1. F-terminated diamond (111) under +1% strain: our DFT code (r2SCAN) ionisation potential 7.99 eV, electron affinity 3.68 eV
2. ⅔ H + ⅓ SH on Si(111) at −2% strain: HSE06 hybrid DFT ionisation potential 5.07 eV, electron affinity 4.16 eV
3. CN/F/P-terminated 3C-SiC(111) (C face, θ = 1/3 each, ε = +1%): VASP (HSE06) ionisation potential 9.86 eV, electron affinity 7.68 eV
4. (2/3 ML H + 1/3 ML I)/Si(111) under an applied strain of −2.5%: HSE06 hybrid DFT ionisation potential 5.14 eV, electron affinity 4.31 eV
5. (111) silicon face of cubic SiC strained by +2.5% with two-thirds of its sites occupied by fluorine and the rest by chlorine: our DFT code (r2SCAN) ionisation potential 7.62 eV
6. Si(111) with mixed As/CH3/Sb termination (1/3 ML each) under +1.4% strain: our DFT code (r2SCAN) ionisation potential 4.64 eV, electron affinity 3.98 eV
7. C-terminated 3C-SiC(111) surface functionalized with ⅔ CN and ⅓ As: our DFT code (r2SCAN) ionisation potential 10.1 eV, electron affinity 8.42 eV